Task: estimate the HSE06 result for a Hf atom (bonded to 5 O at 1.99 to 2.24 Å; 2.1 Å from the defect's centre; 3.0 Å into the amorphous HfO2 from the interface) at an O vacancy (charge 0; 3.2 Å into the amorphous HfO2 from the interface) in a stack of HfO$_{2}$ on (001)-oriented Si (remark: one small model of the interface).
Answer: q_Hf (IAO, ground state) 1.26 e

Q: What does HSE06 give for a Hf atom (bonded to 1 H at 1.80 Å and 5 O at 2.04 to 2.27 Å; bonded to the added H; 1.0 Å into the amorphous Hf0.5Zr0.5O2 from the interface) at interstitial H (charge -1; 0.5 Å into the amorphous SiO2 from the interface) in a stack of amorphous SiO$_{2}$ with an amorphous Hf$_{0.5}$Zr$_{0.5}$O$_{2}$ overlayer (remark: one small model of the interface; includes a wider rearrangement of the stack)?
A: The q_Hf (IAO, ground state) is 1.45 e.

Task: estimate the HSE06 result for a Hf atom (bonded to 5 O at 1.94 to 2.12 Å; 2.4 Å from the defect's centre; 1.2 Å into the amorphous HfO2 from the interface) at an O vacancy (charge +2; 1.8 Å into the amorphous HfO2 from the interface) in a stack of amorphous InGaZnO$_{4}$ with an amorphous HfO$_{2}$ overlayer (remark: one small model of the interface).
Answer: q_Hf (IAO, ground state) 1.55 e

Q: What does HSE06 on HSE06+D3(BJ) geometries give for a Hf atom (bonded to 5 O at 2.03 to 2.13 Å; 2.0 Å from the defect's centre; 2.3 Å into the amorphous HfO2 from the interface) at an O vacancy (charge 0; 1.5 Å into the amorphous HfO2 from the interface) in a stack of HfO$_{2}$ (amorphous) on WSe$_{2}$ (monolayer) (remark: one small model of the interface)?
A: The q_Hf (IAO, ground state) is 1.35 e.